| crystal | symmetry | case | expt. | theory | theoretical energy gap [eV] |
|---|---|---|---|---|---|
| GeO8Si2Ti | Immm | - | - | DFT-r2SCAN | 2.15 |
| V5WN6 | P-62m | - | - | PBEsol+DMFT | 0.00 |
| Ca2Zn3Se5 | R3m | - | - | DD-r2SCANH+SOC | 2.82 |
| BiLi2O4Tl | I-42m | - | - | HISS+SOC | 2.30 |
| gamma-O2Te | - | - | O2Te (α, P41212): optical gap = 3.75 eV | revPBE0 | 5.00 |
| Ag3NbS4 | P-43m | - | - | DFT-PBEsol | 1.66 |
| Hf2NbS12V5 | P1 | - | - | DFT-HSE06 | 1.35 |
| anatase HfO2 | - | uniaxial ε_[001] = +2%, ε⊥ = 0 | unstrained HfO2 (phase not stated): band gap = 5.8 eV (approximate value) | WC | 4.54 |